First-principles data

Task: estimate the r2SCAN meta-GGA result for ScGaV2O8 (space group P-1).
Answer: calculated smallest valence-to-conduction band gap at the same k-point 2.486 eV

Task: estimate the DFT (PBEsol) result for KLiCrO4 (space group I-4) ((001) biaxial strain, ε = +2%).
Answer: calculated smallest valence-to-conduction band gap at the same k-point 3.075 eV

Task: estimate the rev-vdW-DF2 result for SnO (space group I4/m).
Answer: calculated smallest valence-to-conduction band gap at the same k-point 1.394 eV
As measured, SnO (P4/nmm) has a smallest direct gap of 2.27 eV.

Task: estimate the HSE06 hybrid DFT result for CO2 (space group P6_222).
Answer: calculated smallest valence-to-conduction band gap at the same k-point 8.810 eV

Task: estimate the r2SCAN meta-GGA result for Zn2AlNS2 (space group Cmc2_1).
Answer: calculated smallest valence-to-conduction band gap at the same k-point 3.035 eV

Task: estimate the r2SCAN meta-GGA result for Sc2GaF9 (space group P-3m1).
Answer: calculated smallest valence-to-conduction band gap at the same k-point 7.238 eV

Q: What does HSE06 hybrid DFT give for Hf2SnGeO8 (space group I-4m2)?
A: The calculated smallest valence-to-conduction band gap at the same k-point is 5.098 eV.

Q: What does PBEsol+D3(BJ) give for CH4As2Te (space group P21/c)?
A: The calculated smallest valence-to-conduction band gap at the same k-point is 1.222 eV.

Q: What does DFT-LDA give for C20H14S2 (space group P21/c) (at 2 GPa)?
A: The calculated smallest valence-to-conduction band gap at the same k-point is 0.991 eV.

Q: What does HSE06 hybrid DFT give for Mg2Hg2SSe3 (space group R3m)?
A: The calculated smallest valence-to-conduction band gap at the same k-point is 0.885 eV.

Q: What does DD-PBE0 give for Ca3Sc2O6 (space group I4/mmm) (lattice fixed to that of Ca3Ga2O6)?
A: The calculated smallest valence-to-conduction band gap at the same k-point is 5.108 eV.

Task: estimate the HSE06 hybrid DFT result for CuAlC4N4 (space group P-43m).
Answer: calculated smallest valence-to-conduction band gap at the same k-point 4.540 eV

Q: What does PBEsol+D3(BJ) give for MgCdBe2Te4 (space group P3m1)?
A: The calculated smallest valence-to-conduction band gap at the same k-point is 1.393 eV.

Task: estimate the evGW0@r2SCAN result for SrGeBr6 (space group Fm-3m).
Answer: calculated smallest valence-to-conduction band gap at the same k-point 3.020 eV

Task: estimate the PBE0 result for In5As3S3 (space group Pmm2).
Answer: calculated smallest valence-to-conduction band gap at the same k-point 1.639 eV

Q: What does r2SCAN+rVV10 give for Y4Hf3Si3O18 (space group Cm)?
A: The calculated smallest valence-to-conduction band gap at the same k-point is 4.545 eV.